Computed values

[r²SCAN] interstitial O in amorphous In-Ga-Zn-O with an In:Ga:Zn atomic ratio of 2:1:2, charge -1, with O bonded to Zn at 1.89 Å, Zn at 1.94 Å, Zn at 2.00 Å, In at 2.46 Å (remark: a learned potential made the glass): Bader charge of that O = -1.14 e